Simulation summary

We ran HSE06 hybrid DFT on O<sub>i</sub> in hexagonal lanthanum oxide (P-3m1) (net spin 0 μB at charge 0 and 1 μB at charge -1, in a metastable form at charge -1) (remark: one charge is never the lowest (negative U); from an extrapolated curve; such barriers missed their lab check, and real ones can be far lower) and found that its classical electron capture barrier at charge 0 from the configuration coordinate diagram is 0.12 eV and its electron capture barrier from Marcus theory (initial charge state 0) is 0.13 eV.
We ran RPBE on r²SCAN geometries on Ir<sub>Co</sub> in cubic CoSi<sub>2</sub> (cobalt disilicide) (Fm-3m) (remark: not checked against measurements) and found that its heat of solution of iridium (references: bulk Ir and bulk Co) is 0.01 eV.
When O* on Ru(0001) in the presence of 1.9 adsorbed Me-amd per nm² (1.59 nm² cell, Me-amd: N,N'-dimethylacetamidinate) is calculated with RPBE//rev-vdW-DF2 (remark: the same calculation in rev-vdW-DF2 missed its lab check on clean surfaces), the formation energy with H<sub>2</sub>O(g) and H<sub>2</sub>(g) as reference states is -0.16 eV.
We ran r2SCAN meta-GGA on the B-doped Σ27(115)[1-10] STGB in fcc Cu (most stable interstitial site, one solute atom per 1.00 nm²) (remark: this method missed its lab check) and found that its energy of the segregated solute minus that of the solute on an interstitial site in bulk Cu is -1.01 eV.
When gaseous YH(NMe2)2 (name: bis(dimethylamido)hydridoyttrium) is calculated with binary-encounter-Bethe (BEB) theory on G0W0 levels//ωB97X-D3(BJ) (remark: not checked against measurements), the k<sub>iz</sub> (Maxwellian, T<sub>e</sub> = 2 eV) is 1.3e-15 m³/s, the k<sub>iz</sub> (Maxwellian, T<sub>e</sub> = 3 eV) is 7.9e-15 m³/s, the k<sub>iz</sub> (Maxwellian, T<sub>e</sub> = 5 eV) is 4.1e-14 m³/s and the k<sub>iz</sub> (Maxwellian, T<sub>e</sub> = 10 eV) is 1.8e-13 m³/s.
We ran RPBE//r²SCAN+rVV10 on the ligand transfer F* + B(CH3)3 → CH3* + BF(CH3)2, which hands CH3 to a top La atom (originally bonded to 9 F) on (0001) surface of LaF<sub>3</sub> (1.33 nm² cell) (remark: not checked against measurements) and found that its adsorption energy before reaction (negative if bound) is 0.47 eV, its energy change of reaction, separated reactants to products after desorption is 1.52 eV, its reaction energy from the separated reactants to the adsorbed products, before desorption is 1.71 eV and its reaction energy of the product desorption step is -0.19 eV.
We ran LAK on r²SCAN geometries on an O atom (bonded to 1 Ga and 2 Zn; 3.48 Å from the defect) at an O vacancy (charge 0; the missing O was bonded to 2 Ga and 2 Zn; nearest metals Ga at 1.5 Å, Zn at 1.6 Å, Zn at 2.3 Å, Ga at 2.7 Å and Ga at 3.5 Å) in amorphous In-Ga-Zn oxide (In:Ga:Zn = 1:3:6) (remark: such values missed their lab check; a learned potential made the glass; the sign means little, as η is near 1) and found that its C_Q (e²qQ/h) of ¹⁷O is 4.19 MHz.
When the etch step (*O)3SiF + HF(g) + H2O(g) → (*O)2SiF2 + *OH + H2O(g) (HF breaking the Si-O back bond, with H2O as the proton's relay) on α-cristobalite SiO2(101) with 4.9 NH2 per nm² (1.63 nm² cell) is calculated with HSE06-D3(BJ)//r²SCAN+rVV10 with a ωB97M-V cluster correction (remark: not checked against measurements; the surface is metastable, as it has a lower form), the ΣE(isolated products) − ΣE(isolated reactants) is 0.11 eV and the reaction energy from separated reactants to adsorbed products is -0.34 eV.
We ran TASK on r²SCAN geometries on Cd-doped GaAlAs<sub>2</sub> (P-4m2, 6.25% of Al sites substituted, 6.8×10²⁰ cm⁻³) (ordered alloy, periodic array of neutral dopants, at the undoped r2SCAN lattice, no spin-orbit coupling) (remark: not checked against measurements) and found that its doping-induced shift of the lowest VBM-derived level is -0.601 eV, its share of the valence-band-edge spectral weight in the lowest split level is 9 %, its change in energy with doping of the next-to-lowest level arising from valence band edge splitting is 0.132 eV and its Bloch spectral weight of the second level of the split VBM in order of increasing energy is 89 %.
When Cd<sub>Ga</sub>-Li<sub>i</sub> in wurtzite gallium nitride (charge +1, spin 1/2, about Cs symmetry, nucleus: N with 4 Ga at 1.94 to 1.95 Å, 2.98 Å from the atom with the most spin, mean of 2 alike) is calculated with HSE06 hybrid DFT, the smallest-magnitude principal value of the ¹⁴N hyperfine tensor is -0.80 MHz, the ¹⁴N A-tensor eigenvalue of intermediate magnitude is -0.81 MHz, the A(¹⁴N) principal value (largest in magnitude) is 9.86 MHz and the core-polarization contribution to the ¹⁴N isotropic hyperfine coupling constant is -3.59 MHz.
When an ordered monolayer of the carboxylic acid C7H6O2 (R-COOH → RCOO* + H*, R = phenyl, H* on a surface anion) on bare MgO(100) (3.25 molecules per nm², 2 per cell) is calculated with BEEF-vdW on rev-vdW-DF2 geometries (remark: this kind of calculation missed its lab check; such changes were mostly too negative), the work function change upon coating (vacuum level shift, no band bending) is 0.55 eV.
We ran r2SCAN meta-GGA on an O atom (bonded to 2 In and 2 Zn; 2.74 Å from the defect) at an O vacancy with one H 3.4 Å away (charge -1; as H on metal; the missing O was bonded to 2 In, 1 Ga and 1 Zn; the metals nearest to the vacant site are In at 1.9 Å, In at 1.9 Å, In at 2.5 Å, Zn at 2.5 Å and Ga at 3.3 Å) in amorphous 3:1:1 indium-gallium-zinc oxide (remark: such values missed their lab check; a learned potential made the glass; metals trap two of the electrons, and in HSE06 such forms are almost never as stable as charge +1) and found that its C_Q (e²qQ/h) of ¹⁷O is 2.29 MHz and its electric-field-gradient (EFG) asymmetry η is 0.26.
When gaseous Pd(CO)2 (name: dicarbonylpalladium) is calculated with binary-encounter-Bethe (BEB) theory on G0W0 levels//ωB97X-D3(BJ) (remark: not checked against measurements), the peak total electron-impact ionisation cross-section is 12.8 Å² and the incident electron energy at maximum ionization cross section is 86 eV.
When initially bare Ag(111), after adsorbing 4.6 S per nm² (0.86 nm² cell) is calculated with r²SCAN+rVV10 (remark: a rebuilt layer, which a real surface needn't reach), the mean net Bader charge before modification, lifted surface Ag atoms bonded to 2 added S atoms is -0.02 e, the mean Bader charge after the modification, lifted surface Ag bonded to 2 S of the added atoms is 0.38 e, the initial (pre-modification) average length of the surviving Ag–Ag back bonds of a lifted surface Ag that gains 2 S from the added atoms is 2.882 Å and the average length of the intact Ag–Ag back bonds after surface modification, for a lifted surface Ag bonded to 2 added S is 2.759 Å.
We ran r²SCAN+rVV10 on rescaled r²SCAN geometries on Br at a vacancy trap on the N sublattice of hexagonal TaN (tantalum nitride) (P-6m2) (Br next to 6 Ta and 8 N) (remark: not checked against measurements; the small cell strains the interstitial, raising its energy) and found that its interstitial Br–vacancy binding energy without zero-point correction (positive = attractive) is 8.68 eV and its trapping energy of interstitial bromine at the vacancy (positive if trapping is favourable, including r2SCAN zero-point energy) is 8.68 eV.
We ran r2SCAN meta-GGA on tetragonal TiAl (titanium aluminide) (P4/mmm) (L10 structure, in tension along [100], other stresses relaxed) (remark: run without spin, though a magnetic state lies lower at the highest stress; past the first instability in r2SCAN) and found that its dilatation at 15% applied strain in tension is 6.0 % and its dilatation at 17.5% applied strain in tension is 6.5 %.
When an MFM capacitor at V = 0 (film: Pca21 Hf<sub>0.5</sub>Zr<sub>0.5</sub>O<sub>2</sub> (111), both electrodes: Ru (0001)) (6 cation planes thick, ordered alloy, hcp Ru strained to fit the film, abrupt single-domain model, polarization counted from cubic fluorite, with W in place of the metal of the electrode's first plane at its top interface, polarized toward the top interface) is calculated with RPBE on r²SCAN+rVV10 geometries (remark: the same calculation in HSE06 missed its lab check; the film became distorted at an interface), the electron injection barrier at the electrode from which the polarization points away is 1.57 eV, the E<sub>C</sub> − E<sub>F</sub> at the interface that the polarisation points towards is 1.11 eV, the φ<sub>Bp</sub> at the interface where P points from the electrode into the film is 2.57 eV and the hole injection barrier at the electrode to which the polarization points is 3.02 eV.
When Sn migration by the vacancy mechanism in TaC (Fm-3m) (on C's site, paired with a vacancy of C, rich limits set by the pure elements or spontaneous vacancies, ignoring other compounds) is calculated with r2SCAN meta-GGA (remark: this method missed its lab check; diffusion in real samples may be far faster), the Ta-rich activation energy for diffusion via equilibrium vacancies is 3.07 eV and the C-rich activation energy for diffusion via equilibrium vacancies is 3.70 eV.
We ran r2SCAN meta-GGA on an In atom (bonded to 6 O; 3.66 Å from the defect) at interstitial H (charge -1; as a hydroxyl; nearest metals Ga at 2.4 Å, In at 2.6 Å, Ga at 2.7 Å, Ga at 2.9 Å and Ga at 2.9 Å) in amorphous In-Ga oxide (In:Ga = 1:5) (remark: not checked against measurements; a learned potential made the glass; metals trap two of the electrons, and in HSE06 such forms are almost never as stable as charge +1; without the cell's charged background, about 0.2 eV higher per unit of positive charge; with the core hole its sign may differ) and found that its In 1s BE shift (initial state only) vs. mean In BE of the defect-free film is -0.54 eV and its initial-state ΔBE(In 1s) vs. the same atom without the defect is 0.03 eV.
When CdS (P63mc) (wurtzite structure, in tension along [10-10], other stresses relaxed) is calculated with r2SCAN meta-GGA, the Cauchy stress at 1% tensile strain is 0.49 GPa, the Cauchy stress at 2.5% tensile strain is 1.27 GPa, the Cauchy stress at 5% tensile strain is 2.60 GPa, the Cauchy stress at 7.5% tensile strain is 3.98 GPa, the Cauchy stress at 10% tensile strain is 5.35 GPa and the Cauchy stress at 12.5% tensile strain is 6.69 GPa.
We ran HSE06-D3(BJ)//r²SCAN+rVV10 on the reaction Cu(OiPr)2* → Cu vacancy + Cu(OiPr)2(g) at a top Cu atom (originally bonded to 4 Cl) on (001) surface of CuCl<sub>2</sub> (1.67 nm² cell) (remark: not checked against measurements; a lower magnetic state may exist; a state may be metastable; its electronic state is in doubt) and found that its energy change on desorption of the etch product is 3.45 eV.
When the band of the skeletal bend at CH bonded to Al and two C (mixed with the skeletal bend at CH bonded to two C; one mode per cell) at the reacting site after the step RuCp2 → Ru(C5H5)* + C5H5* on adsorbate-free Al(111) (1.1 nm² cell) is calculated with DFT (PBEsol) (remark: such values missed their lab check in r2SCAN+rVV10; the product may have lower forms), the harmonic wavenumber is 563 1/cm.
We ran HSE06 hybrid DFT on O<sub>C</sub> in β-silicon carbide (net spin 0 μB at charge +2 and 1 μB at charge +1) and found that its mass-weighted atomic displacement between the relaxed +2 and +1 charge states is 0.22 amu^½ Å and its max. atomic displacement, +2/+1 is 0.01 Å.
We ran ωB97X-D3(BJ) on gaseous Sc(OH)(OEt)2 (name: diethoxo(hydroxo)scandium) and found that its Hirshfeld charge of the scandium atom is 0.82 e, its sum of Hirshfeld atomic charges over the OH ligand is -0.29 e and its stockholder (Hirshfeld) charge on each ethoxo ligand is -0.26 e.